rigid-ion Morse (force field) predicts that m-zirconium oxide (-1.6% (010) biaxial strain) has an E(ε) − E(0) of 5.027 meV atom⁻¹ and an average in-plane normal stress (+ tensile, − compressive) of -4.577 GPa.
DFT-PBEsol predicts that a sheet of Pt3SeS5 (+0.75% biaxial strain in its plane) has an E(ε) − E(0) of 1.139 meV atom⁻¹ and a mean normal membrane stress (tension positive) of 0.808 N/m.
EAM (force field) predicts that Fe6PdNi (P4/mmm) (-3% (001) biaxial strain) (remark: doubtful: it relaxed to a cell whose proportions differ from the given one's by over 8%) has an E(ε) − E(0) of 9.995 meV atom⁻¹ and an average in-plane normal stress (+ tensile, − compressive) of -4.131 GPa.
DFT-PBEsol gives Li8HfO6 (R-3) (+2.4% (11-20) biaxial strain) an E(ε) − E(0) of 5.936 meV atom⁻¹ and an average in-plane normal stress (+ tensile, − compressive) of 4.524 GPa.